the gas-phase reaction WO2(NEt2)2 → WO2(NEt2) + NEt2 was studied in CCSD(T)//PBE0-D3(BJ) (remark: not checked against measurements), where its bond dissociation enthalpy, ΔH_298 equals 371.6 kJ mol⁻¹. A Mo atom (bonded to 1 O at 2.16 Å and 8 Mo at 2.61 to 3.13 Å; in the electrode's outer plane) in a stack of monoclinic HfO2(010) between Mo(110) electrodes was studied in r2SCAN (remark: one small model of the interface), where its ground-state Bader charge of Mo equals 0.08 e.